Calculated properties

| Compound | Symmetry | Method | Remark | Result |
|---|---|---|---|---|
| rhombohedral RbTbSe₂(101̄1)/tetragonal copper aluminum diselenide (110) junction | - | r²SCAN+rVV10 | - | work of separation 0.367 J/m^2; shortest film–substrate distance 2.38 Å; interface dipole barrier -1.38 eV |
| cubic thorium mononitride (110)/cubic cobalt monosilicide (110) junction, coincidence cell 4 | - | r²SCAN+rVV10 | - | work of separation 2.46 J/m^2; shortest film–substrate distance 1.81 Å; junction contact potential -2.11 eV |
| P3121 AlAsO4(0001) on Fd-3m Si(111) | - | r²SCAN+rVV10 | - | shortest film–substrate distance 1.74 Å |
| trigonal Ba₅Ta₄O₁₅(0001)/orthorhombic lanthanum yttrium oxide (110) junction | - | r²SCAN+rVV10 | - | work of separation 1.36 J/m^2; shortest film–substrate distance 2.46 Å; interface dipole barrier -0.297 eV |
| cubic titanium nitride (100)/cubic aluminum antimonide (110) stack | - | r²SCAN+rVV10 with HSE06 band edges | this method failed a lab check: a barrier's change between two metals on one substrate | n-type barrier height 1.02 eV; p-type barrier height 0.538 eV |
| tetragonal zinc germanium phosphide (101)/cubic gallium arsenide (110) | - | r²SCAN+rVV10 with HSE06 band edges | - | valence band lineup (ZnGeP₂ measured from GaAs) 0.0203 eV; conduction band lineup (ZnGeP₂ measured from GaAs) 0.582 eV |
| monoclinic Nb₂Se(001)/hafnium oxide (110) [Pca2₁] stack | - | r²SCAN+rVV10 with HSE06 band edges | this method failed a lab check: a barrier's change between two metals on one substrate | n-type barrier height 2.11 eV; p-type barrier height 3.93 eV |
| cubic LiAlSi(110)/tetragonal copper indium sulfide (101) junction | - | r²SCAN+rVV10 | - | work of separation 1.34 J/m^2; shortest film–substrate distance 2.33 Å; interface dipole barrier -0.973 eV |
| cubic thallium chloride (100)/cubic cesium chloride (110) junction | - | r²SCAN+rVV10 | - | work of separation 0.197 J/m^2; shortest film–substrate distance 3.11 Å; interface dipole barrier 0.424 eV |
| cubic silver(100)/cubic gallium arsenide (100) junction, coincidence cell 2 | - | r²SCAN+rVV10 | this method failed a lab check: work of separation | work of separation 1.21 J/m^2 |
| hexagonal Zr₅Al₃C(0001)/orthorhombic Ag₂BaSnS₄(010) junction, coincidence cell 2 | - | r²SCAN+rVV10 | this method failed a lab check: work of separation | work of separation 2.34 J/m^2 |
| monolayer ZrSe2 on Co(0001) | - | r²SCAN+rVV10 | - | unrelaxed separation energy per unit area 1.26 J/m^2; interlayer distance 2.24 Å; contact work function 5.04 eV; change in vacuum level upon adsorption of the 2D material -0.0345 eV |
| tetragonal BST50(100) [perovskite (110)]/monoclinic lead sesquioxide (100) | - | r²SCAN+rVV10 with HSE06 band edges | - | valence band lineup (BaSrTi₂O₆ measured from Pb₂O₃) -1.16 eV; conduction band lineup (BaSrTi₂O₆ measured from Pb₂O₃) 0.153 eV |
| cubic aluminum(100)/rhombohedral Ca₂PI(101̄4) junction, coincidence cell 4 | - | r²SCAN+rVV10 | this method failed a lab check: work of separation | work of separation 0.791 J/m^2 |
| tin selenide (010) [Cmcm]/tetragonal praseodymium oxychloride (001) junction | - | r²SCAN+rVV10 | - | work of separation 0.355 J/m^2; shortest film–substrate distance 3.45 Å; interface dipole barrier -0.471 eV |
| F-43m NdPdBi(100) on Fm-3m PbSe(100) | - | r²SCAN+rVV10 with HSE06 band edges | 4f levels left out | valence band lineup (NdPdBi measured from PbSe) 1.07 eV; conduction band lineup (NdPdBi measured from PbSe) 0.974 eV |
| cubic potassium magnesium fluoride (100)/tetragonal BaHfN₂(001) junction | - | r²SCAN+rVV10 | - | work of separation 2.13 J/m^2; shortest film–substrate distance 2.11 Å; interface dipole barrier 1.38 eV |
| P63/mmc Mg(10-10) on P63/mmc VP(10-10) | - | r²SCAN+rVV10 | - | work of separation 1.67 J/m^2; shortest film–substrate distance 2.49 Å; junction contact potential -1.21 eV |
| cubic tantalum(110)/trigonal magnesium chloride (0001) stack | - | r²SCAN+rVV10 with HSE06 band edges | this method failed a lab check: a barrier's change between two metals on one substrate | n-type barrier height 2.45 eV; p-type barrier height 4.55 eV |
| P63/mmc Ti3AlC2(0001) on Fd-3m Si(100) | - | r²SCAN+rVV10 with HSE06 band edges | this method failed a lab check: a barrier's change between two metals on one substrate | n-type barrier height 0.519 eV; p-type barrier height 0.597 eV |
| scandium(101̄0)/ML α-In₂Se₃ (tetrahedral indium down) junction | - | r²SCAN+rVV10 with HSE06 band edges | the sheet didn't stay whole; this method failed a lab check: a barrier's change between two contacts, against spectra | n-type barrier height 0.398 eV; p-type barrier height 1.14 eV |
| cubic cadmium selenide (110)/cubic magnesium phosphide (110) | - | r²SCAN+rVV10 with HSE06 band edges | - | valence band lineup (CdSe measured from Mg₃P₂) -0.0870 eV; conduction band lineup (CdSe measured from Mg₃P₂) -0.928 eV |
| tetragonal gold(I) bromide (001)/orthorhombic SrCaGe(001) junction | - | r²SCAN+rVV10 | - | work of separation 1.52 J/m^2; shortest film–substrate distance 2.55 Å; interface dipole barrier 2.86 eV |
| hexagonal BaTiSi₃O₉(0001)/hexagonal InGaO₃(0001) | - | r²SCAN+rVV10 with HSE06 band edges | - | valence band lineup (BaTiSi₃O₉ measured from InGaO₃) 0.513 eV; conduction band lineup (BaTiSi₃O₉ measured from InGaO₃) 2.28 eV |
| monolayer GaS on Au(111) | - | r²SCAN+rVV10 with HSE06 band edges | this method failed a lab check: a barrier's change between two contacts, against spectra | n-type barrier height 0.866 eV; p-type barrier height 2.41 eV |
| tetragonal indium(101)/rhombohedral Bi₂Te₂S(0001) junction | - | r²SCAN+rVV10 | - | shortest film–substrate distance 3.28 Å; interface dipole barrier -0.247 eV |
| interface of magnesium sulfide with Hg₀.₆₂₅Mg₀.₃₇₅S, (001) orientation, at the in-plane lattice constant of ZnSe | - | HSE06 with spin–orbit coupling | - | conduction band lineup (Hg₀.₆₂₅Mg₀.₃₇₅S measured from MgS) -1.84 eV; valence band lineup (MgS measured from Hg₀.₆₂₅Mg₀.₃₇₅S) -1.17 eV; computed bandgap of MgS 4.54 eV; computed bandgap of Hg₀.₆₂₅Mg₀.₃₇₅S 1.53 eV |
| tungsten disulfide/zirconium disulfide bilayer | - | r²SCAN+rVV10 with HSE06 band edges | - | conduction band lineup (WS₂ measured from ZrS₂) 1.19 eV |
| orthorhombic BiGaO₃(001)/rhombohedral gallium oxide (011̄2) | - | r²SCAN+rVV10 with HSE06 band edges | - | valence band lineup (BiGaO₃ measured from Ga₂O₃) 2.54 eV; conduction band lineup (BiGaO₃ measured from Ga₂O₃) 0.847 eV |
| P63/mmc Sr(10-10) on Pnma Sr3GeO(010) | - | r²SCAN+rVV10 with HSE06 band edges | this method failed a lab check: a barrier's change between two metals on one substrate | n-type barrier height 0.486 eV; p-type barrier height 0.171 eV |
| Ti₂CN | R3̄m, no. 166 | r2SCAN | - | ρ 5.16 g/cm^3; ΔE vs. competing phases 8 meV/atom; energy of cohesion 6.94 eV per atom; electronic density of states at the Fermi level N(EF) 0.33 per eV per atom |
| ZnMg₂Se₂S | Cmc2₁, no. 36 | r2SCAN | - | ρ 3.53 g/cm^3; ΔE vs. competing phases 30 meV/atom; energy of cohesion 3.45 eV per atom |